formula; space group; case; functional; remark; result; experimental value
NbTiN; P4/nmm; -; AM05; -; N(E) within ~0.2 eV of E_F 0.403 states/eV per atom; -
Pt2Pd3Si4; P3m1; -; HISS; -; N(E) within ~0.2 eV of E_F 0.253 states/eV per atom; -
Fe3Al; Fm-3m; -; DFT-HSE06; doubtful: the cells may be in different spin or electronic states, so their differences needn't come from the stated change; "N(E) within ~0.2 eV of E_F 0.531 states/eV per atom; spin polarisation in the vicinity of the Fermi level -57.19 %; largest local magnetic moment (spin contribution) 3.114 μ_B"; ordered moment 2.16 μB (DO3, for Fe, 298 K, Fe_II site (8 Fe neighbours), spin moment, neutron diffraction)
NiPt3Te4; Fmmm; (001)-plane biaxial strain: +3%; DFT-HSE06; -; N(E) within ~0.2 eV of E_F 0.087 states/eV per atom; -
Ni2CuSn; Amm2; at the lattice parameters of Ni2AgSn; vdW-DF-cx; -; N(E) within ~0.2 eV of E_F 0.742 states/eV per atom; -
Ta4Mo3Ir; Pmmm; +2.4% biaxial (001) strain at constant perpendicular cell length; OFR2; -; "N(E) within ~0.2 eV of E_F 0.586 states/eV per atom; ΔE vs. the undeformed cell 30.92 meV atom⁻¹; average in-plane stress (σ_xx + σ_yy)/2 (tensile > 0) 12.28 GPa"; -
RaCrS2; P4/nmm; -; DFT (LDA); -; "N(E) within ~0.2 eV of E_F 0.215 states/eV per atom; spin polarisation in the vicinity of the Fermi level 23.70 %; polycrystalline shear modulus in the Voigt-Reuss-Hill approximation 32.18 GPa; isotropic Young's modulus in the Voigt–Reuss–Hill (VRH) scheme 82.06 GPa; single-crystal elastic constant C11 122.0 GPa; single-crystal elastic constant C12 58.09 GPa"; -
Mo4Co3Ir; Pmm2; at 2 GPa; DFT (LDA); -; N(E) within ~0.2 eV of E_F 0.939 states/eV per atom; -